{"compound": "a bilayer of GaSe-type GaInS2 (S-In-Ga-S from the bottom) on SnS2 in AbC CaaC stacking", "system": "sites lettered from the bottom, anions in capitals, strained to a common lattice", "method": "DFT (LDA)", "remark": "not checked against measurements", "energy relative to AbC AbbA stacking [meV per unit cell]": 65.03, "interlayer distance between facing atomic planes [Å]": 3.612, "dipole potential step (upper vacuum relative to lower vacuum) [mV]": 382.0}
{"compound": "Ga-Zn-O in the amorphous phase (Ga:Zn at. ratio 2:1)", "system": "O atom (bonded to 3 Ga; 3.64 Å from the defect) (the lower in coupling of 2 such) at interstitial H (charge +1; as a hydroxyl; nearest metals Ga at 2.3 Å, Ga at 2.4 Å, Ga at 2.6 Å, Ga at 3.3 Å and Ga at 3.3 Å)", "method": "LAK on r2SCAN geometries", "remark": "such values missed their lab check; a learned potential made the glass; the sign means little, as η is near 1", "nuclear quadrupole coupling constant C_Q of ¹⁷O [MHz]": 3.95}
{"compound": "amorphous hydrogenated silicon carbonitride (a-SiCN:H) containing 21 at.% hydrogen (Si46N32C26H28 model)", "system": "one CH4 molecule, at one cell's bottleneck, in a ring of 9 Si, 4 C and 5 N atoms, centred 1.18 Å from the nearest atom of the undisturbed glass, closest contact H to H 1.65 Å", "method": "r2SCAN+rVV10", "remark": "not checked against measurements; the glass is a bond-switching model; for the intact gas, which may also react with the glass", "energy barrier for permeation from the gas phase to the highest saddle point on the most favourable path through the glass [eV]": 2.90, "diffusion activation energy ED (maximum along the most favourable pathway through the glass, measured from the most stable site) [eV]": 2.71, "ZPE correction to the permeation barrier [eV]": 0.17}
{"compound": "α-aluminum(III) oxide", "space_group": "R-3c", "system": "Sc-for-Al substitution, in its lowest form at each charge", "method": "DD-r2SCAN", "remark": "the supercell may bias an open shell's anisotropy; not checked against measurements", "slope of defect formation energy vs. (001) biaxial tensile strain, charge state -1, Fermi level at VBM [meV/%]": -424, "rate of change of the formation energy with uniaxial-stress tensile strain along [100], q = -1, Fermi energy at the valence band edge, lowest value over orientations [meV/%]": -154, "max. dE_f/dε over orientations (uniaxial stress ∥ [100], tensile ε > 0, q = -1, EF = E_VBM) [meV/%]": -140}
{"compound": "h-boron nitride", "space_group": "P63/mmc", "system": "Al-for-B substitution adjacent to an Al-for-B substitution, at the measured lattice, charge +1, spin 1/2, about C2 symmetry, nucleus: B with 3 N at 1.43 to 1.47 Å, 3.89 Å from the atom with the most spin, mean of 2 alike", "method": "r2SCAN on HSE06 geometries", "remark": "in a test radical the isotropic part was over 25% off the all-electron value", "isotropic component of the boron-11 hyperfine interaction [MHz]": 1.37, "dipolar hyperfine coupling T of ¹¹B (A∥ = a_iso + 2T) [MHz]": 1.60}
{"compound": "divanadium nitride", "space_group": "P-31m", "system": "vacancy-mediated migration of Be, on V's site, paired with a vacancy of V, rich limits set by the pure elements or spontaneous vacancies, ignoring other compounds", "method": "PBEsol on r2SCAN geometries", "remark": "the same calculation in r2SCAN missed its lab check; a structure wasn't relaxed in its final electronic state; diffusion in real samples may be far faster", "V-rich activation energy for diffusion via equilibrium vacancies [eV]": 5.20, "N-rich activation energy for diffusion via equilibrium vacancies [eV]": 3.52}
{"compound": "the gas-phase protolysis SiCl(OH)3 + H2O → Si(OH)4 + HCl", "method": "PBE0-D3(BJ)//ωB97X-D3(BJ)", "ΔHr(T = 298 K) [kJ/mol]": -10.2}
{"compound": "Al3O3N (amorphous)", "system": "reaction Al-O + NH3 → Al-NH2 + H-O of one molecule with one Al-O bond, at one 1.77 Å bond picked as typical, with the attacked Al bonded to 3 O and 1 N, and the leaving O to 3 Al at angles of 112° and 114° to the bond", "method": "transition-state theory on r2SCAN+rVV10", "remark": "not checked against measurements; a learned potential made the glass; other bonds change too; includes the molecule's move from another atom, where it may react more easily; the attacked bond doesn't fully break; a higher saddle may lie on the way; no tunnelling or back reaction", "log₁₀ A (pre-exponential factor A in s⁻¹, with zero-point correction, 25 °C)": 13.8, "log₁₀ A (pre-exponential factor A in s⁻¹, with zero-point correction, 400 °C)": 13.5, "log₁₀ A (pre-exponential factor A in s⁻¹, with zero-point correction, 900 °C)": 13.5}
{"compound": "wurtzite GaN", "space_group": "P63mc", "system": "As on N's site next to B on Ga's site, charge +2, C1 symmetry, local vibrational mode: the 6th highest of 8, in a phonon gap", "method": "DFT-r2SCAN", "remark": "its lab check passed, but had no case like this", "Δω_harm (¹¹B→¹⁰B at defect B) [cm-1]": 3.7}
{"compound": "Mo(PhEt)2 adsorbed on Mo(321) precovered with 9.0 NH per nm²", "system": "1.67 nm² cell, PhEt: ethylbenzene", "method": "rev-vdW-DF2", "remark": "this method missed its lab check on clean surfaces; an adsorbate's ring lies on the surface, and has nearly left its metal; the search may have missed a lower arrangement of the layer; it binds differently on the clean surface", "change in adsorption energy relative to the clean surface (positive = weaker binding) [eV]": 5.06}
{"compound": "gas-phase dissociation Ga(OH)(Me-amd)2 → Ga(OH)(Me-amd) + Me-amd", "system": "Me-amd: N,N'-dimethylacetamidinato", "method": "r2SCAN-D4//ωB97X-D3(BJ)", "remark": "not checked against measurements", "bond dissociation energy at 0 K [eV]": 3.46}
{"compound": "monoclinic ZrO2", "space_group": "P21/c", "system": "Mg on Zr's site next to N on O's site, charge +2, spin 1/2, on the O site with 3 Zr at a mean 2.09 Å, about C1 symmetry, nucleus: Zr with 7 O at 2.04 to 2.47 Å, 3.54 Å from the atom with the most spin", "method": "r2SCAN on HSE06 geometries", "remark": "the isotropic part is numerically unsure by about 3 MHz; the isotropic part lacks core polarization; in a test radical the isotropic part was over 25% off the all-electron value", "isotropic hyperfine parameter a for zirconium-91 [MHz]": -4.21}
{"compound": "O-covered Ir(111) (0.25 ML, fcc sites, 2×2)", "system": "F atom (bonded to Ta; F-Ta 1.85 Å; one of 2 alike) of intact adsorbed TaF5, coverage 0.98 per nm²", "method": "PBEsol ΔSCF on r2SCAN+rVV10 geometries", "remark": "not checked against measurements; a bond of the surface opens", "ΔEB(F 1s) + Φ(adsorbate-free surface), relative to the average over 5 F bonded to Ta in gaseous TaF5 [eV]": -3.04}
{"compound": "3C-carborundum", "space_group": "F-43m", "system": "C antisite on the Si site adjacent to a C antisite on the Si site, 3C polytype, charge +1, spin 1/2, about Cs symmetry, nucleus: C with 1 C at 1.67 Å and 3 Si at 1.92 to 1.93 Å, 2.53 Å from the atom with the most spin", "method": "r2SCAN on HSE06 geometries", "integrated spin magnetization in the atom's Voronoi volume [electrons]": 0.055}
{"compound": "elemental ruthenium", "space_group": "P63/mmc", "system": "Nb randomly substituted for Ru, 6.2 per 100 lattice sites", "method": "DFT-PBEsol", "typical nearest-neighbour Nb–Nb separation [Å]": 3.57, "typical shortest Nb–Ru distance for each Nb atom [Å]": 2.65, "typical nearest-neighbour Ru–Ru separation [Å]": 2.61}
{"compound": "bixbyite diindium trioxide", "space_group": "Ia-3", "system": "Ti-for-In substitution adjacent to a Mg-for-In substitution, charge +1, spin 1/2, on the In site with 6 O at a mean 2.18 Å and the In site with 6 O at a mean 2.19 Å, about C1 symmetry, nucleus: In with 6 O at 2.15 to 2.32 Å, 3.65 Å from the atom with the most spin", "method": "PBEsol on HSE06 geometries", "remark": "a lower, rearranged state exists; the isotropic part lacks core polarization", "A_iso(¹¹⁵In) [MHz]": -23.3, "b(¹¹⁵In) (A∥ = a + 2b) [MHz]": -0.81}